DFT results

the second transition state in the aqueous oxidation of the Si-Sb bond of Si(OH)3-SbH2 (a cluster model of antimony-doped silicon) by HO2⁻, 3 further explicit waters, etchant at 1 mol/L, multistep oxidation; at this point: Sb-O forms, Si-Sb breaks, O-O breaks and H transfer by B3LYP-D4/C-PCM => silicon–antimony separation along the bond to the leaving group 2.922 Å, imaginary-mode frequency νi (magnitude) 209 cm-1